DFT results

Crystal, Symmetry, Theory, Bulk elastic modulus [GPa]
MnAl2Ge, P63/mmc, MACE-MPA-0 (machine-learned potential), 118